Formula, Case, Method, Remark, (+2/+1) charge transition level above the VBM of amorphous Hf₀.₅Zr₀.₅O₂ [eV], E_CBM(a-Hf₀.₅Zr₀.₅O₂) − ε(+2/+1) [eV], (+2/+1) charge transition level above the VBM of amorphous SiO₂ [eV], E_CBM(a-SiO₂) − ε(+2/+1) [eV], (0/-1) charge transition level above the VBM of amorphous Hf₀.₅Zr₀.₅O₂ [eV], E_CBM(a-Hf₀.₅Zr₀.₅O₂) − ε(0/-1) [eV]
O interstitial near the amorphous Hf₀.₅Zr₀.₅O₂/amorphous SiO₂ interface, "5.8 Å from interface 2 in a-Hf₀.₅Zr₀.₅O₂, bonded to 2 O for q = +2 and to 1 Hf + 2 Zr for q = -2", HSE06 hybrid DFT, one site in one model; a metastable level; its depth differs with its charge; this method missed its lab check, 1.44, 3.87, 2.02, 5.45, 2.49, 2.82